Within N12, the (10-10) surface of PtAg (P-3m1) (9.6 Å film) (remark: doubtful: the cells may differ in a second way, such as a distortion that only some of them made, so their differences needn't come from the stated change) is found to have a density of electronic states g(E) within roughly 0.2 eV on either side of the Fermi level of 0.765 states/eV per atom.
Within r²SCAN+rVV10, Ni incorporated on the Pd sublattice (Ni_{Pd}) (next to 2 Ga, 2 In and 7 Pd) in orthorhombic Ga2InPd8 (Immm) (1/24 substitution) (remark: doubtful: it includes the strain energy of another functional's geometry) is found to have a substitutional energy of 0.84 eV.
Pt incorporated on the Ti sublattice (Pt_{Ti}) in L12 Ir3Ti (Pm-3m) (1/8 substitution) was studied in optB88-vdW (remark: doubtful: it includes the strain energy of another functional's geometry), where its substitutional energy equals 3.65 eV.
the tetragonal Al2MoW(110) surface (P4mm) (4.6 Å thick) was studied in HSE03+SOC, where its workfunction equals 4.50 eV.